Computed values

When the surface reaction CH3N_ads → CH3_ads + N_ads on single-crystal Mo(321) is calculated with optB88-vdW//rev-vdW-DF2 (remark: the same calculation in rev-vdW-DF2 missed its lab check), the barrier height from the adsorbed reactant to the transition state is 1.50 eV. When the splitting of adsorbed cyclo[CH(SiI3)CHCHCHCH] into surface-bound Cp and SiI3 fragments on the PtSi(011) slab terminated by silicon (cell edges b < a < c) is calculated with rev-vdW-DF2 (remark: this method missed its lab check), the barrier height from the adsorbed reactant to the transition state is 1.25 eV and the apparent activation energy relative to the gas-phase reactant is -1.09 eV. We ran RPBE//rev-vdW-DF2 on the reaction Ru(acac)* → Ru* + acac* on Ru(10-11) (acac: acetylacetonate) (remark: close to its periodic image, so may depend on the cell's size; the barrier may be too low, as DFT didn't follow the whole path) and found that its barrier height from the adsorbed reactant to the transition state is 0.87 eV. When the surface reaction PFO_ads → PO_ads + F_ads on single-crystal Rh(211) is calculated with RPBE//rev-vdW-DF2, the barrier height from the adsorbed reactant to the transition state is 0.65 eV.